Computed values

Within r2SCAN+D3(BJ), the (001) surface of BaIrAs2 (space group Cmcm) (9.0 Å film) is found to have a work function of 3.32 eV. SrAu3Sn2 (space group No. 12) was studied in GGA-PBEsol, where its calculated band gap equals 0.00 eV. Within r²SCAN, the (010) face of Hf5TaC6 (space group No. 12) (d_slab = 9.7 Å) (remark: doubtful) is found to have a density of states within about 0.2 eV of the Fermi level of 0.277 states/eV per atom. A (10-10) surface slab of Zr3CoNi2Al3 (approximately 12 Å thick, indexed in the unit cell of the ordered structure) was studied in TASK, where its density of states within about 0.2 eV of the Fermi level equals 0.645 states/eV per atom. A neutral H interstitial in In3GaN4 (space group I-42m) (32-atom cell, from the pure elements) was studied in r²SCAN, where its formation energy equals 1.13 eV. Within LDA, Co2PtNi2Al5 (space group No. 99) is found to have a density of states within about 0.4 eV of the Fermi level of 0.474 states/eV per atom. The neutral Cs self-interstitial in CsMnO6At (space group No. 149) (supercell of 27 atoms) was studied in r²SCAN, where its largest shift of a host atom equals 0.560 Å. Within PBEsol+D3(BJ), Hg substituting for Al (site 1 of 2) in GaAl3As4 (space group I-42m) (1 in 12) (remark: doubtful: it includes the strain energy of another functional's geometry) is found to have a substitution energy of 1.40 eV. Within MVS, Sr substituting for Ba in Ba2UZnO6 (space group Fm-3m) (1 in 8) is found to have a calculated widest gap near the Fermi level of 1.757 eV and a calculated gap between filled and empty levels of 1.757 eV. Within TM, a (110) surface slab of PdCd (roughly 11 Å in thickness, outermost Cd sites occupied by Hg) is found to have a work function of 4.33 eV. A neutral missing O atom (next to 1 Fe) in K2TiFeO6 (space group No. 99) (supercell of 40 atoms) was studied in r²SCAN (remark: doubtful), where its density of states within about 0.4 eV of the Fermi level equals 0.156 states/eV per atom, its spin polarisation near the Fermi level equals 33.79 % and its net spin moment of the cell equals 11.65 μB. Sn3Ge13 (space group Cm) was studied in HSE, where its calculated gap between filled and empty levels equals 0.123 eV. Ti at the Zn position in chalcopyrite ZnSnP2 (space group No. 122) (site fraction 1/8) was studied in HSE (remark: doubtful: it includes the strain energy of another functional's geometry), where its substitution energy equals 0.04 eV. Ag4B4TeSSe6 (space group P1) was studied in evGW0@PBEsol, where its onset of strong absorption (10 per μm) equals 3.012 eV, its reflectance at 589 nm equals 26.30 %, its refractive index at 589 nm equals 3.105, its extinction coefficient at 589 nm equals 0.000, its refractive index at 193 nm equals 2.136 and its extinction coefficient at 193 nm equals 1.981. Within PET-OMAD-S (machine-learned potential), Zr2IrPtGaAl (space group No. 38) is found to have an energy of mixing from Zr2Pt2GaAl and Zr2Ir2GaAl in the P-6m2 structure of -4.791 meV/atom. Within r²SCAN, La2YIn3S6 (space group C2/m) is found to have a formation energy of -1.64 eV/atom. Within r2SCAN+D4, a neutral As vacancy (site 2 of 4) in Ga7P3As4 (space group R3m) (42-atom cell) (remark: doubtful: the moment doesn't fit the electron count, so bands are partly filled on this k-mesh) is found to have a net spin moment of the cell of 0.625 μB and a largest spin moment on one atom of 0.062 μB. Within r2SCAN+SOC, TaWMoSi6 (space group No. 107) (remark: doubtful: it includes the strain energy of another functional's geometry) is found to have a formation energy of -0.37 eV/atom. Within r²SCAN, a neutral missing As atom (site 1 of 2) in ordered GaP0.2As0.4Sb0.4 (space group No. 1) (supercell of 30 atoms) is found to have a mean outward shift of the defect site's first shell of neighbours of -0.318 Å and a largest shift of a host atom of 1.411 Å. Ge at the As position (site 1 of 2) in ordered Ca4As2.5P0.5 (space group No. 82) (site fraction 1/10) was studied in PET-MAD-S 1.6 (machine-learned potential), where its substitution energy equals 1.77 eV. Within AM05, the (101) surface of Ba5O4 (space group I4/m) (9.3 Å film) is found to have a surface energy of 0.62 J/m2. Within optPBE-vdW, a neutral Ru-on-Si antisite defect (next to 3 Ru and 6 Ta) in TaRuSi (space group No. 11) (36-atom supercell, elemental reference states) (remark: doubtful: it includes the strain energy of another functional's geometry) is found to have a formation energy of 2.33 eV. The neutral Cr self-interstitial in TiCrC (space group No. 160) (36-atom supercell, elemental reference states) was studied in r²SCAN, where its formation energy equals 3.07 eV. Neutral interstitial C in Nb4IrPd3Si4 (space group No. 6) (24-atom supercell, elemental reference states) was studied in PET-OMat-S (machine-learned potential), where its formation energy equals 1.99 eV. Within r²SCAN, Au3In4 (space group No. 220) (remark: doubtful) is found to have a density of states within about 0.4 eV of the Fermi level of 0.284 states/eV per atom. Within r²SCAN, Hg at the Au position in Mg5AuZn2 (space group No. 140) (25% Hg-doped) (remark: doubtful: the k-mesh, or the interpolation on it, may be too coarse) is found to have a lattice constant a of 6.969 Å and a lattice constant c of 12.70 Å. In substituting for Y in Y2BiO2 (space group I4/mmm) (1 in 10) was studied in r²SCAN, where its lattice constant a equals 3.860 Å, its lattice constant c equals 13.53 Å, its mean distance from the doped site to its 4 nearest neighbours equals 2.260 Å and its change in volume per atom equals -0.081 %. Within BLYP, Au at the Ni position in Ta3Ni (space group No. 223) (site fraction 1/8) (remark: doubtful: it includes the strain energy of another functional's geometry) is found to have a substitution energy of 0.45 eV. Cd at the Zn position in BaAuZn2Si (space group No. 107) (site fraction 1/10) was studied in HSE, where its density of states within about 0.4 eV of the Fermi level equals 0.313 states/eV per atom. Within r²SCAN, ordered In0.25Ga0.75Te0.25Se0.5S0.25 (space group No. 6) is found to have a hole mass (harmonic mean over directions) of 0.313 m_e. Ti6TaAlC4 (space group No. 187) was studied in r²SCAN, where its lattice constant a equals 3.045 Å and its lattice constant c equals 19.13 Å. A neutral Ta vacancy (14-fold site) in Ta3Cu2 (space group I4/mmm) (25-atom cell) was studied in SG4, where its density of states within about 0.4 eV of the Fermi level equals 0.611 states/eV per atom.